DFT results

formula & symmetry & method & remark & energy of mixing from SiC and SiGe in the F-43m structure [meV/atom] \\
\hline
Si2GeC & P-4m2 & GGA-PBE & doubtful: the cell and its end members may not have kept one structure & 426.6 \\